First-principles data

DFT-HSE06 gives the B–vacancy pair in diamond cubic silicon (Fd-3m) (charge 0, spin 1/2, about Cs symmetry, nucleus: Si with 4 Si at 2.35 to 2.36 Å, 3.81 Å from the atom with the most spin, mean of 2 alike) (remark: the isotropic part lacks core polarization) a Fermi-contact hyperfine coupling a for silicon-29 of -28.6 MHz and an A_dip(²⁹Si) (A∥ = A_iso + 2A_dip) of -4.56 MHz.

DD-PBE0 on HSE06 geometries gives the O interstitial paired with Si-site As in 4H-silicon carbide (P6_3mc) (4H polytype, charge 0, spin 1/2, on the quasi-cubic site of Si, about C1 symmetry, nucleus: Si with 1 O at 1.63 Å and 3 C at 1.85 to 1.87 Å, with the most spin) (remark: this charge is never the stable one; probably depends on the cell's size; the isotropic part lacks core polarization) a Fermi-contact hyperfine coupling a for silicon-29 of -106 MHz and an A_dip(²⁹Si) (A∥ = A_iso + 2A_dip) of -17.9 MHz.